Calculated properties

crystal  space group  system  method  remark  result  lab value
SnZnO₂  P4/nmm  -  PET-MAD-S 1.6+D3(BJ) (machine-learned potential)  -  mean atomic volume 14.5 Å3/atom  -
Ti3C2Si  P63/mmc  +1.6% biaxial strain in the (0001) plane, other dimensions held  PBE  -  electronic DOS in a window of about ±0.4 eV centered on the Fermi energy 0.322 states/eV per atom; total energy per atom referenced to zero strain 7.057 meV/atom; average in-plane normal stress (+ tensile, − compressive) 6.796 GPa  -
GeSc4Te7  P-3m1  -1.6% biaxial strain in the (0001) plane  LAK  -  electron band mass 0.61 mₑ  -
Sb₄S₃SeTe₂  -  2D form, +2.4% in-plane uniaxial strain perpendicular to the shortest lattice vector  PET-MAD-S 1.6+D3(BJ) (machine-learned potential)  -  total energy per atom referenced to zero strain 2.688 meV/atom; uniaxial stress as force per unit width (positive for tension) 0.501 N/m  -
NiAl5  P4/mmm  -  MACE-MPA-0 (machine-learned potential)  without LO-TO splitting  highest optical phonon frequency at Γ 280 cm^-1  -
Ge₄Te₃S  -  2D form, under an in-plane biaxial strain of +0.8%  PBE  -  mean nearest-neighbour (NN) spacing 2.582 Å; thickness excluding van der Waals radii 3.051 Å; shortest Ge–X distance (X in the first shell) 2.405 Å; longest center-to-vertex distance in the Ge coordination polyhedron 3.211 Å  -
SbHF₂  P4/mmm  -  MS2  -  mean atomic volume 19.5 Å3/atom  -
Ru₃VZr₂Si₃  Amm2  -4.5% uniaxial deformation along [100]  PBEsol  -  a-axis lattice constant 3.474 Å; b-axis lattice constant 11.28 Å; unit cell dimension c 6.723 Å; density ρ 7.824 g/cc; mean nearest-neighbour (NN) spacing 2.494 Å; shortest Zr–X distance (X in the first shell) 2.721 Å  -
Y2O3  P6/mmm  started as P321  HSE06@PBE  -  calculated bandgap 3.58 eV  Y2O3 (Ia-3): band gap = 5.6 eV (approximate)
MoN  P63/mmc  -1.6% biaxial strain in the (0001) plane  r2SCAN  -  electronic DOS in a window of about ±0.2 eV centered on the Fermi energy 0.356 states/eV per atom; total energy per atom referenced to zero strain 12.17 meV/atom; average in-plane normal stress (+ tensile, − compressive) -12.48 GPa  -
AlIn₂As₂Sb  P3m1  -0.8% biaxial strain parallel to (0001)  MACE-MPA-0 (machine-learned potential)  -  mean atomic volume 29.0 Å3/atom  -
Pt10HgPbSi2  Pmmm  -1% biaxial strain in the (100) plane  PBEsol  -  electronic DOS in a window of about ±0.4 eV centered on the Fermi energy 0.442 states/eV per atom; total energy per atom referenced to zero strain 2.331 meV/atom; average in-plane normal stress (+ tensile, − compressive) -2.265 GPa  -
HfZrO₄  P4/mmm  at the lattice parameters of ZrTiO₄  HSE06  -  calculated lowest direct band-gap energy E_dir 5.216 eV  -
SnSeTe  P3m1  -  LDA  -  electronic DOS in a window of about ±0.2 eV centered on the Fermi energy 0.499 states/eV per atom; Fermi velocity averaged over the Fermi surface 7.983 10⁵ m/s  -
In₂ClI  Amm2  +0.75% uniaxial deformation along [010]  rev-vdW-DF2  -  electron band mass 0.27 mₑ  -
ZrSSe  -  2D form  GFN1-xTB (tight binding)  -  minimum optical phonon frequency ω_min at the Γ point (imaginary modes negative) 120.4 cm^-1  -